DFT results

| crystal | symmetry | system | method | remark | result |
|---|---|---|---|---|---|
| RhCu₂In | #123 | Hg_In defect, sublattice concentration 1/8 | r2SCAN+SOC | doubtful: it includes the strain energy of another functional's geometry | ΔE_sub 0.72 eV |
| BaSeS | Cmcm | - | rVV10 | - | average volume per atom 30.7 Å³/atom |
| CsLiCdTe₂ | #119 | - | DFT (r2SCAN) | - | theoretical energy band gap 2.06 eV |
| half-Heusler ZrNiGe | F-43m | (110) surface, 6.2 Å film | DFT (PBEsol) | - | surface energy 2.32 J/m² |
| MnFe₄PdNi₄ | #99 | Mo_Fe defect (site 1 of 4), Mo doping level: 25% | DFT (LDA) | - | density of states N(E) averaged over approximately E_F ± 0.4 eV 1.134 states/eV per atom; spin polarisation in the vicinity of the Fermi level -10.76 %; total spin moment m_s of the cell 12.24 Bohr magnetons; maximum local spin moment 2.602 Bohr magnetons |
| TlCoCl₃ | #194 | - | hybrid DFT (HSE06) | doubtful: the cells may be in different spin or electronic states, so their differences needn't come from the stated change | theoretical energy band gap 3.00 eV |
| AgSbS | Pnma | (100) surface, 18.5 Å film | DFT (PBEsol) | - | IP 4.61 eV |
| (112̄0) Zr₂Se surface | #194 | slab thickness = 6.9 Å | HISS | doubtful: it includes the strain energy of another functional's geometry | surface energy 1.75 J/m² |
| (100) MgAg₂SiS₄ surface | #121 | slab thickness = 8.2 Å | DFT (r2SCAN) | - | electron affinity χ 4.75 eV |
| LiNbO3-type MgTiO₃ | #161 | vanadium at the titanium position, sublattice concentration 1/8 | TASK | - | total spin moment m_s of the cell 1 Bohr magnetons; maximum local spin moment 1.080 Bohr magnetons |
| Ti2VN3 | P21/m | - | MGGAC | - | density of states N(E) averaged over approximately E_F ± 0.4 eV 0.485 states/eV per atom |
| WTiSi3C5 | P3m1 | B substituting for C (next to 1 Si and 3 Ti), 1 in 20 | hybrid DFT (HSE06) | doubtful: the cells may differ in a second way, such as a distortion that only some of them made, so their differences needn't come from the stated change | ΔE_sub 1.71 eV |
| Cs₄TlBi₃ | #25 | V_Bi⁰ defect (site 2 of 3), 32-atom supercell | r2SCAN+rVV10 | - | density of states N(E) averaged over approximately E_F ± 0.4 eV 0.448 states/eV per atom |
| AlB2-type ScB₂ | - | Ga_B defect, sublattice concentration 1/16 | SOGGA11 | - | ΔE_sub 2.28 eV |
| (100) Nb₅V surface | #12 | slab thickness = 19.4 Å | r2SCAN+SOC | - | work function Φ 3.69 eV |
| Ba3Ga4Si2 | C2/m | - | DFT (PBEsol) | - | density of states N(E) averaged over approximately E_F ± 0.2 eV 0.509 states/eV per atom; Voigt–Reuss–Hill shear modulus 38.53 GPa; VRH Young's modulus 91.89 GPa; VRH Poisson's ratio 0.192; polycrystalline longitudinal sound velocity 4.410 km/s; speed of sound (shear waves, polycrystal) 2.722 km/s |
| (010) CdZn₂O₃ surface | #9 | slab thickness = 15.1 Å | hybrid DFT (HSE06) | - | IP 6.35 eV |
| (010) beta-YF3-type GdF₃ surface | - | slab thickness = 10.4 Å | DFT (PBEsol) | - | maximum local spin moment 6.897 Bohr magnetons |
| CaCu4Al7Pb | P1 | middle pair | r2SCAN+rVV10+SOC | - | density of states N(E) averaged over approximately E_F ± 0.4 eV 0.260 states/eV per atom |
| Sr₂PdZn | #160 | Zn_Pd⁰ defect, 28-atom supercell | vdW-DF2 | - | density of states N(E) averaged over approximately E_F ± 0.4 eV 0.673 states/eV per atom |
| Ir₂Co₂PtAl₅ | #2 | - | r2SCAN+SOC | - | density of states N(E) averaged over approximately E_F ± 0.4 eV 0.358 states/eV per atom |
| LiH₂OCl | #51 | N_O defect, sublattice concentration 1/8 | DD-RSH-CAM | doubtful | theoretical largest spacing between adjacent energy levels near the Fermi level 6.714 eV |
| (110) MgTiZn₂ surface | #225 | slab thickness = 6.7 Å | hybrid DFT (HSE06) | - | density of states N(E) averaged over approximately E_F ± 0.2 eV 0.425 states/eV per atom |
| CaPb₂Te₃ | - | thin (010)-oriented layer, roughly 10 Å in thickness, outermost Ca sites occupied by Zn | WC | - | electron affinity χ 4.54 eV |
| (112̄0) Nb₄AlC₂P surface | #187 | slab thickness = 4.8 Å | DFT (PBEsol) | - | surface energy 2.71 J/m² |
| Mn₄FeNi₅ | #123 | - | r2SCAN+rVV10 | - | net magnetic moment μ 2.25 Bohr magnetons per atom |
| (001) CsTiTe₂ surface | #15 | slab thickness = 8.8 Å | DFT (LDA) | - | electron affinity χ 3.93 eV |
| (100) MgZn₂Al₂ surface | #139 | slab thickness = 11.6 Å | DFT (LDA) | - | work function Φ 4.33 eV |
| MgYAuAg | - | thin (110)-oriented layer, roughly 7 Å in thickness, outermost Ag sites occupied by In | DFT (LDA) | - | density of states N(E) averaged over approximately E_F ± 0.2 eV 0.681 states/eV per atom |
| LiZrSe2 | P-3m1 | (10-10) surface, 9.6 Å film | hybrid DFT (HSE06) | - | theoretical energy band gap 0.00 eV |
| NbSe2 | P63/mmc | Sc substituting for Nb (site 2 of 2), 1 in 12 | GFN1-xTB (tight binding) | - | density of states N(E) averaged over approximately E_F ± 0.4 eV 1.071 states/eV per atom |
| Sc3RuPt2 | P4/mmm | - | hybrid DFT (HSE06) | - | density of states N(E) averaged over approximately E_F ± 0.2 eV 0.305 states/eV per atom |